Calculated properties

rhombohedral K2TlSbI6 in R3, No. 146 / r2SCAN+rVV10 / mean Bader atomic volume of potassium 23.5 Å^3 / mean Bader atomic volume of thallium 32.2 Å^3 / mean Bader atomic volume of antimony 23.2 Å^3 / mean Bader atomic volume of iodine 54.9 Å^3
orthorhombic CsCaRhF6 in Imma, No. 74 / DFT-r2SCAN / mean Bader atomic volume of cesium 41.2 Å^3 / mean Bader atomic volume of calcium 11.6 Å^3 / mean Bader atomic volume of rhodium 12.2 Å^3 / mean Bader atomic volume of fluorine 16.2 Å^3
monoclinic Pd3AgBi in P2_1/m, No. 11 / DFT-r2SCAN / mean Bader atomic volume of palladium 16.9 Å^3 / mean Bader atomic volume of silver 16.2 Å^3 / mean Bader atomic volume of bismuth 19.5 Å^3
BaAu2GeSe2S2 in C2 / r2SCAN+rVV10 / mean Bader atomic volume of barium 28.3 Å^3 / mean Bader atomic volume of gold 26.6 Å^3 / mean Bader atomic volume of germanium 14.0 Å^3 / mean Bader atomic volume of selenium 29.6 Å^3 / mean Bader atomic volume of sulfur 27.1 Å^3
Sc4SiSe2 in Cmcm / DFT-r2SCAN / mean Bader atomic volume of scandium 13.4 Å^3 / mean Bader atomic volume of silicon 35.2 Å^3 / mean Bader atomic volume of selenium 29.3 Å^3
Ag2CuPSe4 in I-4 / DFT-r2SCAN / mean Bader atomic volume of silver 23.0 Å^3 / mean Bader atomic volume of copper 15.1 Å^3 / mean Bader atomic volume of phosphorus 15.9 Å^3 / mean Bader atomic volume of selenium 27.4 Å^3
Ga14AlSn in P4/mmm / DFT-r2SCAN / mean Bader atomic volume of gallium 18.3 Å^3 / mean Bader atomic volume of aluminum 15.8 Å^3 / mean Bader atomic volume of tin 22.3 Å^3
Ag3SCl in P21 / DFT-r2SCAN / mean Bader atomic volume of silver 20.2 Å^3 / mean Bader atomic volume of sulfur 21.2 Å^3 / mean Bader atomic volume of chlorine 26.8 Å^3
Ba6Sb3O2 in I4/mmm / r2SCAN+rVV10 / mean Bader atomic volume of barium 29.2 Å^3 / mean Bader atomic volume of antimony 58.7 Å^3 / mean Bader atomic volume of oxygen 18.6 Å^3
CaYRu2In4 in Amm2 / DFT-r2SCAN / mean Bader atomic volume of calcium 13.9 Å^3 / mean Bader atomic volume of yttrium 16.8 Å^3 / mean Bader atomic volume of ruthenium 24.0 Å^3 / mean Bader atomic volume of indium 24.2 Å^3
orthorhombic CaAg in Cmcm, No. 63 / DFT-r2SCAN / mean Bader atomic volume of calcium 16.3 Å^3 / mean Bader atomic volume of silver 37.3 Å^3
trigonal CoSi4 in P3_121, No. 152 / DFT-r2SCAN / mean Bader atomic volume of cobalt 12.8 Å^3 / mean Bader atomic volume of silicon 13.9 Å^3
tetragonal Nb5GaGe2 in I4/mcm, No. 140 / DFT-r2SCAN / mean Bader atomic volume of niobium 16.3 Å^3 / mean Bader atomic volume of gallium 18.3 Å^3 / mean Bader atomic volume of germanium 17.6 Å^3
orthorhombic Fr2Ni3Se4 in Fmmm, No. 69 / r2SCAN+rVV10 / mean Bader atomic volume of francium 39.7 Å^3 / mean Bader atomic volume of nickel 14.9 Å^3 / mean Bader atomic volume of selenium 29.8 Å^3
monoclinic Au8In3Ga2 in C2/m, No. 12 / DFT-r2SCAN / mean Bader atomic volume of gold 22.1 Å^3 / mean Bader atomic volume of indium 18.9 Å^3 / mean Bader atomic volume of gallium 13.2 Å^3
orthorhombic NaNb3O8 in Ibam, No. 72 / DFT-r2SCAN / mean Bader atomic volume of sodium 8.4 Å^3 / mean Bader atomic volume of niobium 8.8 Å^3 / mean Bader atomic volume of oxygen 12.4 Å^3
Rh8Pt2Sn in C2/m / DFT-r2SCAN / mean Bader atomic volume of rhodium 14.2 Å^3 / mean Bader atomic volume of platinum 15.9 Å^3 / mean Bader atomic volume of tin 13.7 Å^3
MgHf2Ti in P4/mmm / DFT-r2SCAN / mean Bader atomic volume of magnesium 9.1 Å^3 / mean Bader atomic volume of hafnium 30.5 Å^3 / mean Bader atomic volume of titanium 14.0 Å^3
triclinic MnPd4Pt2 in P1, No. 1 / DFT-r2SCAN / mean Bader atomic volume of manganese 10.4 Å^3 / mean Bader atomic volume of palladium 15.2 Å^3 / mean Bader atomic volume of platinum 17.0 Å^3
tetragonal MgGa2Ge in P4/mmm, No. 123 / DFT-r2SCAN / mean Bader atomic volume of magnesium 6.2 Å^3 / mean Bader atomic volume of gallium 20.5 Å^3 / mean Bader atomic volume of germanium 25.1 Å^3
orthorhombic BaIn2Te2S2 in Cccm, No. 66 / r2SCAN+rVV10 / mean Bader atomic volume of barium 28.4 Å^3 / mean Bader atomic volume of indium 20.7 Å^3 / mean Bader atomic volume of tellurium 43.8 Å^3 / mean Bader atomic volume of sulfur 34.6 Å^3
orthorhombic Mg2MnAl3 in Cmcm, No. 63 / DFT-r2SCAN / mean Bader atomic volume of magnesium 6.6 Å^3 / mean Bader atomic volume of manganese 23.1 Å^3 / mean Bader atomic volume of aluminum 22.3 Å^3
rhombohedral K2LaNb6Cl18 in R-3, No. 148 / DFT-r2SCAN / mean Bader atomic volume of potassium 23.5 Å^3 / mean Bader atomic volume of lanthanum 21.1 Å^3 / mean Bader atomic volume of niobium 14.0 Å^3 / mean Bader atomic volume of chlorine 28.5 Å^3
NdAlGe2O7 in P21/c / DFT-r2SCAN / mean Bader atomic volume of neodymium 15.7 Å^3 / mean Bader atomic volume of aluminum 3.5 Å^3 / mean Bader atomic volume of germanium 7.7 Å^3 / mean Bader atomic volume of oxygen 14.2 Å^3
Sr2Ag5Ga5 in Pmmm / DFT-r2SCAN / mean Bader atomic volume of strontium 19.1 Å^3 / mean Bader atomic volume of silver 20.9 Å^3 / mean Bader atomic volume of gallium 20.1 Å^3
Sr2Au2SbAs in P-6m2 / r2SCAN+rVV10 / mean Bader atomic volume of strontium 19.1 Å^3 / mean Bader atomic volume of gold 28.8 Å^3 / mean Bader atomic volume of antimony 31.9 Å^3 / mean Bader atomic volume of arsenic 28.6 Å^3
monoclinic SrPdAu in C2/m, No. 12 / DFT-r2SCAN / mean Bader atomic volume of strontium 18.6 Å^3 / mean Bader atomic volume of palladium 24.4 Å^3 / mean Bader atomic volume of gold 27.3 Å^3
monoclinic Pd5Ag2Au5 in C2/m, No. 12 / DFT-r2SCAN / mean Bader atomic volume of palladium 15.6 Å^3 / mean Bader atomic volume of silver 15.0 Å^3 / mean Bader atomic volume of gold 17.6 Å^3
Hf4MoPd in P4/mmm / DFT-r2SCAN / mean Bader atomic volume of hafnium 17.7 Å^3 / mean Bader atomic volume of molybdenum 22.0 Å^3 / mean Bader atomic volume of palladium 22.8 Å^3
Ti3Ru2Pd in P4/mmm / DFT-r2SCAN / mean Bader atomic volume of titanium 9.5 Å^3 / mean Bader atomic volume of ruthenium 20.0 Å^3 / mean Bader atomic volume of palladium 20.3 Å^3
orthorhombic K3Pd2O4 in Cmcm, No. 63 / DFT-r2SCAN / mean Bader atomic volume of potassium 19.9 Å^3 / mean Bader atomic volume of palladium 19.7 Å^3 / mean Bader atomic volume of oxygen 14.9 Å^3
triclinic C20H18Br2O4 in P-1, No. 2 / r2SCAN+rVV10 / mean Bader atomic volume of carbon 9.7 Å^3 / mean Bader atomic volume of hydrogen 6.1 Å^3 / mean Bader atomic volume of oxygen 15.8 Å^3 / mean Bader atomic volume of bromine 34.8 Å^3